Calculated properties

## monoclinic InZnAuSe3 (space group Cm), P1-ordered, unlike-pair fraction 57%
PET-OMAD-S (machine-learned potential) results
energy relative to the Cm ordering: -7.572 meV atom⁻¹

## orthorhombic GaIn2ScN4 (space group Cmmm)
HSE results
cell volume per atom: 11.5 Å^3/atom

## orthorhombic CrNb15 (space group Cmmm)
SOGGA results
density of states within about 0.4 eV of the Fermi energy: 1.358 states/eV per atom

## trigonal Mo3Ba6O14 (space group P3)
SevenNet-l3i5 (machine-learned potential) results
remark: without LO-TO splitting
highest optical phonon frequency at Γ: 818 cm^-1

## orthorhombic Ga2SeTe2 (space group Imm2)
GGA-PBEsol results
Debye characteristic temperature from elastic data: 194.5 K

## trigonal HgGeTeO6 (space group P312)
SCAN results
formation enthalpy: -1.21 eV/atom

## Cu2ZnCdGa2S6 (space group P1), +2.4% biaxial strain in the (001) plane, other dimensions held
DFT-LDA results
theoretical energy band gap: 0.31 eV

## tetragonal In3Y2Ce (space group P4/mmm)
PBEsol+U+SOC results
density of states within about 0.2 eV of the Fermi energy: 1.658 states/eV per atom
highest spin moment of any atom: 0.639 μB
maximum on-site orbital magnetic moment (absolute value): 0.483 μB